With r2SCAN+U and HSE06, we obtain for NiFeV4O12 [C2] a max. longitudinal piezo coefficient e of 0.13 C/m2, a maximum longitudinal piezoelectric coefficient d33* of 3.9 pC/N, a max. shear d coefficient of 11.8 pC/N, an absolute value of the hydrostatic piezoelectric modulus dh of 0.5 pC/N, an effective g33 along the optimum direction of 44.2 mV m/N and a largest squared thickness coupling factor of 0.2 %.
Calculations on CaLa4Si3O13 [P63] with r2SCAN meta-GGA yield a max. longitudinal piezo coefficient e of 0.34 C/m2, a maximum longitudinal piezoelectric coefficient d33* of 1.3 pC/N, a max. shear d coefficient of 11.7 pC/N, an absolute value of the hydrostatic piezoelectric modulus dh of 2.5 pC/N, an effective g33 along the optimum direction of 8.9 mV m/N and a largest squared thickness coupling factor of 0.4 %.
Calculations on In2Se3 [I41md] with r2SCAN+rVV10 and r2SCAN yield a max. longitudinal piezo coefficient e of 0.15 C/m2, a maximum longitudinal piezoelectric coefficient d33* of 5.2 pC/N, a max. shear d coefficient of 11.2 pC/N, an absolute value of the hydrostatic piezoelectric modulus dh of 2.0 pC/N, an effective g33 along the optimum direction of 80.2 mV m/N and a largest squared thickness coupling factor of 0.9 %.
Calculations on W3MoSe2S6 [P3m1] with r2SCAN+rVV10 and r2SCAN yield a max. longitudinal piezo coefficient e of 0.04 C/m2, a maximum longitudinal piezoelectric coefficient d33* of 0.2 pC/N, a max. shear d coefficient of 0.5 pC/N, an absolute value of the hydrostatic piezoelectric modulus dh of 0.1 pC/N, an effective g33 along the optimum direction of 1.9 mV m/N and a largest squared thickness coupling factor of 0.0 %.
With r2SCAN+rVV10 and r2SCAN, we obtain for HgZnTe2 [Pmn21] a max. longitudinal piezo coefficient e of 0.09 C/m2, a maximum longitudinal piezoelectric coefficient d33* of 2.4 pC/N, a max. shear d coefficient of 6.4 pC/N, an absolute value of the hydrostatic piezoelectric modulus dh of 1.1 pC/N, an effective g33 along the optimum direction of 19.6 mV m/N and a largest squared thickness coupling factor of 0.1 %.
Calculations on MgInAlO4 [P4122] with r2SCAN meta-GGA yield a max. longitudinal piezo coefficient e of 0.00 C/m2, a maximum longitudinal piezoelectric coefficient d33* of 0.0 pC/N, a max. shear d coefficient of 0.1 pC/N, an absolute value of the hydrostatic piezoelectric modulus dh of 0.0 pC/N, an effective g33 along the optimum direction of 0.0 mV m/N and a largest squared thickness coupling factor of 0.0 %.
With r2SCAN+rVV10 and r2SCAN, we obtain for Pb2Se5 [P1] a max. longitudinal piezo coefficient e of 2.52 C/m2, a maximum longitudinal piezoelectric coefficient d33* of 47.5 pC/N, a max. shear d coefficient of 55.1 pC/N, an absolute value of the hydrostatic piezoelectric modulus dh of 54.0 pC/N, an effective g33 along the optimum direction of 78.8 mV m/N and a largest squared thickness coupling factor of 19.8 %.
With r2SCAN+U and HSE06, we obtain for TaMoO4 [I41md] a max. longitudinal piezo coefficient e of 2.25 C/m2, a maximum longitudinal piezoelectric coefficient d33* of 14.8 pC/N, a max. shear d coefficient of 16.4 pC/N, an absolute value of the hydrostatic piezoelectric modulus dh of 5.8 pC/N, an effective g33 along the optimum direction of 54.6 mV m/N and a largest squared thickness coupling factor of 7.5 %.
With r2SCAN meta-GGA, we obtain for IrSi3As2 [P1] a max. longitudinal piezo coefficient e of 0.23 C/m2, a maximum longitudinal piezoelectric coefficient d33* of 0.8 pC/N, a max. shear d coefficient of 1.3 pC/N, an absolute value of the hydrostatic piezoelectric modulus dh of 0.6 pC/N, an effective g33 along the optimum direction of 4.9 mV m/N and a largest squared thickness coupling factor of 0.1 %.
With r2SCAN+rVV10 and r2SCAN, we obtain for Ag2Al2Te3S [C2] a max. longitudinal piezo coefficient e of 0.21 C/m2, a maximum longitudinal piezoelectric coefficient d33* of 4.7 pC/N, a max. shear d coefficient of 10.5 pC/N, an absolute value of the hydrostatic piezoelectric modulus dh of 1.6 pC/N, an effective g33 along the optimum direction of 55.5 mV m/N and a largest squared thickness coupling factor of 0.7 %.
Calculations on Ba2GeTe4 [Ama2] with r2SCAN+rVV10 and r2SCAN yield a max. longitudinal piezo coefficient e of 0.53 C/m2, a maximum longitudinal piezoelectric coefficient d33* of 22.1 pC/N, a max. shear d coefficient of 42.5 pC/N, an absolute value of the hydrostatic piezoelectric modulus dh of 4.3 pC/N, an effective g33 along the optimum direction of 171 mV m/N and a largest squared thickness coupling factor of 5.7 %.
Calculations on GaAl3N4 [P-43m] with r2SCAN meta-GGA yield a max. longitudinal piezo coefficient e of 0.54 C/m2, a maximum longitudinal piezoelectric coefficient d33* of 1.4 pC/N, a max. shear d coefficient of 2.5 pC/N, an absolute value of the hydrostatic piezoelectric modulus dh of 0.0 pC/N, an effective g33 along the optimum direction of 19.1 mV m/N and a largest squared thickness coupling factor of 0.8 %.
Calculations on Cs4Cu3F10 [C2] with r2SCAN and HSE06 yield a max. longitudinal piezo coefficient e of 0.06 C/m2, a maximum longitudinal piezoelectric coefficient d33* of 1.7 pC/N, a max. shear d coefficient of 4.7 pC/N, an absolute value of the hydrostatic piezoelectric modulus dh of 0.6 pC/N, an effective g33 along the optimum direction of 31.3 mV m/N and a largest squared thickness coupling factor of 0.1 %.
Calculations on ZnCoFe4O8 [F-43m] with r2SCAN+U and HSE06 yield a max. longitudinal piezo coefficient e of 0.02 C/m2, a maximum longitudinal piezoelectric coefficient d33* of 0.1 pC/N, a max. shear d coefficient of 0.2 pC/N, an absolute value of the hydrostatic piezoelectric modulus dh of 0.0 pC/N, an effective g33 along the optimum direction of 0.8 mV m/N and a largest squared thickness coupling factor of 0.0 %.
With r2SCAN meta-GGA, we obtain for Y2Ag2SeS3 [Cm] a max. longitudinal piezo coefficient e of 0.18 C/m2, a maximum longitudinal piezoelectric coefficient d33* of 1.8 pC/N, a max. shear d coefficient of 7.1 pC/N, an absolute value of the hydrostatic piezoelectric modulus dh of 0.5 pC/N, an effective g33 along the optimum direction of 11.8 mV m/N and a largest squared thickness coupling factor of 0.2 %.
Calculations on orthorhombic La2Ti2O7 [Cmc21] with r2SCAN meta-GGA yield a max. longitudinal piezo coefficient e of 5.29 C/m2, a maximum longitudinal piezoelectric coefficient d33* of 43.8 pC/N, a max. shear d coefficient of 47.4 pC/N, an absolute value of the hydrostatic piezoelectric modulus dh of 24.5 pC/N, an effective g33 along the optimum direction of 69.6 mV m/N and a largest squared thickness coupling factor of 26.6 %.
With r2SCAN meta-GGA, we obtain for Pb2TiO(SeO3)2ClF [P21] a max. longitudinal piezo coefficient e of 1.74 C/m2, a maximum longitudinal piezoelectric coefficient d33* of 17.7 pC/N, a max. shear d coefficient of 22.9 pC/N, an absolute value of the hydrostatic piezoelectric modulus dh of 16.0 pC/N, an effective g33 along the optimum direction of 40.3 mV m/N and a largest squared thickness coupling factor of 6.7 %.
With r2SCAN meta-GGA, we obtain for Ti3Ni4Bi2Sb2 [I-42m] a max. longitudinal piezo coefficient e of 0.54 C/m2, a maximum longitudinal piezoelectric coefficient d33* of 4.3 pC/N, a max. shear d coefficient of 7.6 pC/N, an absolute value of the hydrostatic piezoelectric modulus dh of 0.0 pC/N, an effective g33 along the optimum direction of 17.9 mV m/N and a largest squared thickness coupling factor of 0.6 %.
Calculations on VMoO5 [Cm] with r2SCAN+U+rVV10 and HSE06 yield a max. longitudinal piezo coefficient e of 0.49 C/m2, a maximum longitudinal piezoelectric coefficient d33* of 11.7 pC/N, a max. shear d coefficient of 19.3 pC/N, an absolute value of the hydrostatic piezoelectric modulus dh of 6.2 pC/N, an effective g33 along the optimum direction of 175 mV m/N and a largest squared thickness coupling factor of 3.8 %.
Calculations on γ-LiIO3 with r2SCAN meta-GGA yield a max. longitudinal piezo coefficient e of 0.96 C/m2, a maximum longitudinal piezoelectric coefficient d33* of 33.7 pC/N, a max. shear d coefficient of 77.0 pC/N, an absolute value of the hydrostatic piezoelectric modulus dh of 18.1 pC/N, an effective g33 along the optimum direction of 382 mV m/N and a largest squared thickness coupling factor of 26.4 %.
Calculations on Rb3V5O14 [P31m] with r2SCAN meta-GGA yield a max. longitudinal piezo coefficient e of 0.50 C/m2, a maximum longitudinal piezoelectric coefficient d33* of 14.5 pC/N, a max. shear d coefficient of 25.3 pC/N, an absolute value of the hydrostatic piezoelectric modulus dh of 12.1 pC/N, an effective g33 along the optimum direction of 274 mV m/N and a largest squared thickness coupling factor of 7.7 %.
With r2SCAN+rVV10 and r2SCAN, we obtain for Cu2InAlTe4 [I-4] a max. longitudinal piezo coefficient e of 0.02 C/m2, a maximum longitudinal piezoelectric coefficient d33* of 0.4 pC/N, a max. shear d coefficient of 1.6 pC/N, an absolute value of the hydrostatic piezoelectric modulus dh of 0.0 pC/N, an effective g33 along the optimum direction of 3.6 mV m/N and a largest squared thickness coupling factor of 0.0 %.
Calculations on Ca2Ga2O5 [Ima2] with r2SCAN meta-GGA yield a max. longitudinal piezo coefficient e of 0.91 C/m2, a maximum longitudinal piezoelectric coefficient d33* of 6.1 pC/N, a max. shear d coefficient of 10.2 pC/N, an absolute value of the hydrostatic piezoelectric modulus dh of 0.1 pC/N, an effective g33 along the optimum direction of 37.8 mV m/N and a largest squared thickness coupling factor of 2.2 %.
Calculations on K2S3 [Cmc21] with r2SCAN+rVV10 and r2SCAN yield a max. longitudinal piezo coefficient e of 0.13 C/m2, a maximum longitudinal piezoelectric coefficient d33* of 3.8 pC/N, a max. shear d coefficient of 11.1 pC/N, an absolute value of the hydrostatic piezoelectric modulus dh of 2.6 pC/N, an effective g33 along the optimum direction of 61.7 mV m/N and a largest squared thickness coupling factor of 0.6 %.